Crystal, Space group, Case, Functional, Remark, γ_surf [J m⁻²], observed
Cd2SeTe, #156, "(11-20) surface plane, 4.5 Å film", r2SCAN, doubtful: it includes the strain energy of another functional's geometry, 0.23, -
Sr2HfRuO6, #87, "(100) surface plane, 11.2 Å film", PBEsol, doubtful, 1.35, -
zinc silicon nitride, #160, "(11-20) surface plane, 4.6 Å film", optB88-vdW, doubtful: it includes the strain energy of another functional's geometry, 1.76, -
Ta3B2, #127, "(100) surface plane, 12.4 Å film", PET-OMat-S (machine-learned potential), -, 3.09, -
AlSb, Cmcm, "(100) surface, 5.5 Å film", LDA, doubtful: it includes the strain energy of another functional's geometry, 0.47, -
LiPd2Sb, #225, "(110) surface plane, 6.8 Å film", WC, -, 1.00, -
ε-FeSi-type nickel monosilicide, -, "(001) surface plane, 9.0 Å film", PBE, -, 0.83, -
C54 titanium disilicide, #70, "(100) surface plane, 3.6 Å film", PET-OMat-S (machine-learned potential), -, 1.88, -
2H-silver, -, "(11-20) surface plane, 7.3 Å film", rev-vdW-DF2, doubtful: it includes the strain energy of another functional's geometry, 1.14, Ag (Fm-3m): mean surface energy 1.14 J/m² (crystal-vapor)
WSiC2, #186, "(11-20) surface plane, 6.2 Å film", PBEsol, -, 2.21, -
ScAlN2, #12, "(010) surface plane, 4.5 Å film", PW91, doubtful: it includes the strain energy of another functional's geometry, 2.90, -
InAl2PAs2, #8, "(010) surface plane, 8.1 Å film", SevenNet-0+D3(BJ) (machine-learned potential), -, 0.82, -